Crystal, Symmetry, Case, Method, Cell volume per atom [Å³ per atom]
CaCdZnS3, Cm, -, r2SCAN+D3(BJ)-ATM, 24.6
LaAu2Zn2, I4/mmm, +1.5% uniaxial strain along [001], r²SCAN, 20.9